Simulation summary

compound	symmetry	system	theory	Bader charge of I [e]	Bader volume of I [Å³]
RhSi	Pnma	I trapped at a vacancy of Rh, I next to 5 Rh and 5 Si, one Si atom moved from its own site to a site of Rh	r²SCAN	0.08	19.7